r²SCAN run on monoclinic HfO2 (space group P21/c), interstitial Rh, net spin 1 μB at charge +4 and 0 μB at charge +3 (remark: an unsure charge correction; one charge would lose its carrier to a band; such energies were too low in their lab check) finished: classical (Franck-Condon) emission energy for radiative electron capture at charge +4 = 4.10 eV